Calculated properties

| Compound | Case | Functional | Length of the newly formed Si-Si bond in the product [Å] | d(H-Si) of the new bond, product [Å] |
|---|---|---|---|---|
| Si(001)-(2×1) with SB steps lacking rebonded edge atoms and H passivation away from the reaction site | reaction Si3H8(g) → SiH(SiH3)2* + H* (dissociative adsorption) at two neighbouring atoms of a step's edge (bare Si and bare Si), 4.73 nm² cell | r²SCAN+rVV10 | 2.36 | 1.50 |